Ag7BiCr8Zr8S32 [Fmm2]; r²SCAN; volume per atom: 21 A^3/atom
Ba2GaSnN [P21/m], (001) surface; r²SCAN; surface formation energy: 0.5 J/m^2